Within DFT (r2SCAN), orthorhombic Rh$_{5}$Pt$_{4}$Zn (Pmmm, no. 47) is found to have a plasma frequency of 5.04 eV, a rms Fermi velocity of 3.08 ×10⁵ m/s, a resistivity times mean free path of 6.67 ×10⁻¹⁶ Ω m², a lowest plasma frequency of 4.13 eV, a highest plasma frequency of 6.07 eV and a resistivity times mean free path along best axis of 4.93 ×10⁻¹⁶ Ω m².